First-principles data

| Crystal | Space group | Case | Method | Remark | Result |
|---|---|---|---|---|---|
| tetragonal La2Mn2O3S2 | I4/mmm | on the lattice of La2Fe2O3S2 | r2SCAN | without LO-TO splitting | top optical phonon 562 cm⁻¹ |
| monoclinic Al2CoNi | Cm | - | r2SCAN | - | volume 11.8 Å³ per atom |
| orthorhombic BGaIn2P2Sb2 | Pmm2 | - | r2SCAN | - | volume 24.4 Å³ per atom |
| tetragonal Al6CoCu2Ir2Ni | I4mm | - | r2SCAN | - | density of states within about 0.4 eV of the Fermi level 0.277 states/eV per atom; highest zone-centre vibration of the computed cell 411.8 cm⁻¹; energy of mixing from IrCoCuAl3 and IrNiCuAl3 in the P4mm structure 11.56 meV/atom |
| tetragonal As2BiIn4N | I-4 | - | LDA | - | energy of formation -0.03 eV per atom |
| orthorhombic AlGaPSb | Pmm2 | - | r2SCAN | - | mean electron mass 0.16 electron masses |
| tetragonal AuInNi2Sn2 | P-4m2 | - | BLYP | - | volume 21.0 Å³ per atom |
| tetragonal Au2Ge2Y | I4/mmm | - | OFR2 | - | calculated band gap 0.00 eV |
| monoclinic Na2S4SbSc | P2/m | - | PBEsol | - | lowest optical phonon at the zone centre (negative if imaginary) 79.88 cm⁻¹; mean electronic relative permittivity 8.017; long-wavelength refractive index (mean over directions) 2.832 |
| triclinic Ge3N16Si9 | P1 | - | LDA | doubtful: it includes the strain energy of another functional's geometry | energy of mixing from Si3N4 and Ge3N4 in the P31c structure 1.566 meV/atom |
| tetragonal InN2Sc | P4/nmm | - | RS-DDH | - | calculated band gap 1.41 eV |
| orthorhombic AgCuHfNi | Pmmm | - | PBEsol+DMFT | - | largest lasting moment of a d shell in the paramagnet 0.048 μB; largest instantaneous moment of a d shell 1.013 μB; mass enhancement of the quasiparticles 1.105 |
| tetragonal MgN2Sb2Sr5 | I4/mmm | - | HSE06 | doubtful: the cell and its end members may not have kept one structure | energy of mixing from Sr3NSb and Mg3NSb in the Pm-3m structure 13.49 meV/atom |
| orthorhombic Cs2Se3Ti | Cmcm | - | AM05 | - | calculated band gap 0.91 eV |
| K2NiF4-type Ba2O4Zr | - | at 3 GPa | r2SCAN+D3(BJ) | without LO-TO splitting | top optical phonon 552 cm⁻¹ |
| hexagonal AlGaTe2 | P-6m2 | - | r2SCAN+D3(BJ) | - | volume 30.9 Å³ per atom |